DFT results

Task: estimate the PBEsol result for Cs5CuBi2 [R-3m].
Answer: computed lowest direct bandgap 0.937 eV